DFT results

crystal; case; theory; remark; ΔEST (singlet minus triplet) [kJ mol⁻¹]
gaseous Ni(tmeda)(C2H5)Cl; tmeda: tetramethylethylenediamine; r2SCAN-D4//ωB97X-D3(BJ); a ground state's spin is unsure; -17.7
gaseous CuOI; -; ωB97M-V//ωB97X-D3(BJ); the singlet is spin-contaminated, so the true gap may be twice this; 36.1